Simulation summary

| crystal | space group | method | modulus of rigidity [GPa] | Young's modulus [GPa] |
|---|---|---|---|---|
| PbZrO₄ | I4₁/a, No. 88 | r2SCAN | 42 | 116 |